DFT-r2SCAN gives MgGa₃GeP₅ (#122) a calculated density of 3.66 g/cm^3, an E_hull (compound itself excluded from the hull) of 22 meV/atom and an E_coh of 3.56 eV/atom.
DFT-r2SCAN gives ReAlGe (P4/nmm) a volume of 14 Å3/atom.
r²SCANh gives Zn₆Ti₁₃O₃₂ (#146) a volume of 11 Å3/atom.
r²SCAN+U+rVV10 predicts that LuCu₃O₆ (#12) has an incompressibility of 139 GPa.
r²SCAN+U gives Mn₂InSbO₆ (#2) a net spin moment of 0.0 μB/atom.
DFT-r2SCAN gives pyrochlore gadolinium hafnate a largest atomic magnetic moment of 6.86 μB, a J_s of 0.00 T and an E(lowest non-FM order) − E(FM) of -2 meV per magnetic atom.
r²SCAN+rVV10 predicts that the GaSn₂Bi (001) surface (#122) has a surface energy per unit area of 0.6 J/m².
DFT-r2SCAN gives GdCu2O4 (C2/c) an incompressibility of 172 GPa.
DFT-PBEsol predicts that the HfZn (310) surface (#221) has a surface energy per unit area of 2.2 J/m².
the study of adsorption in HSE06+D4 (starting from r²SCAN's structures) gives the chalcopyrite zinc tin phosphide (100) surface (slab: large) a CO adsorption energy (HSE06+D4) of -0.47 eV.
DFT-HSE06 gives ThRu₄Si₆ (#121) a calculated band-gap energy of 0.4 eV.
r²SCAN+rVV10 predicts that Mg₃Se₂S (#9) has a ΔH_f of -1.5 eV/atom.